wurtzite SiC, initialized in the wurtzite phase; DFT (PBEsol); energy relative to the R3m structure 3.02 meV/atom